First-principles data

| crystal | case | method | remark | closest Ge-N distance [Å] |
|---|---|---|---|---|
| gaseous Ge(Me-amd)2⁻ | doublet, rearranged, anion of: bis(N,N'-dimethylacetamidinato)germanium | ωB97X-D3(BJ) | the ion is at best metastable | 1.959 |